compound, space group, theory, density ρ [g/cm³], energy relative to competing phases [meV atom⁻¹], atomisation energy per atom [eV/atom]
Ta₄PdCs₆Cl₄F₂₄, P-1, r²SCAN+rVV10, 4.62, 5, 4.99